First-principles data

crystal & functional & min. C-C interatomic distance, d$_{min}$ [Å] & d$_{min}$(C-Ta) [Å] & min. Ta-Ta interatomic distance, d$_{min}$ [Å] \\
\hline
the Σ3 (111)[1-10] symmetric tilt grain boundary in rock-salt TaC & r²SCAN & 2.68 & 2.21 & 3.12 \\